Computed values

According to r2SCAN+rVV10 shifted to the HSE06 gap, Zn2(BO3)(OH)·H2O (P1) has a refractive index (589 nm, 8° from c) of 1.52, a RI (λ = 589 nm, close to the ac-plane normal) of 1.57 and a 589 nm refractive index along an indicatrix axis inclined at 5° to a of 1.59.

At the r2SCAN shifted to the HSE06 gap+SOC level, Sc2Pd2BiSb (Pm) shows a refractive index nearly perpendicular to (100) at a wavelength of 589 nm of 4.40, a n (E ∥ b, λ = 589 nm) of 4.43 and a refractive index (589 nm, 5° from c) of 4.47.